Formula, Symmetry, System, Method, Remark, ⁸⁹Y isotropic hyperfine coupling constant [MHz], A_dip(⁸⁹Y) (A∥ = A_iso + 2A_dip) [MHz]
cubic Y2O3, Ia-3, "N on O's site next to N on O's site, charge +1, spin 1/2, about C2 symmetry, nucleus: Y with 4 O at 2.25 Å and 2 N at 2.27 Å, 2.27 Å from the atom with the most spin", HSE06, the isotropic part lacks core polarization, 5.50, -0.23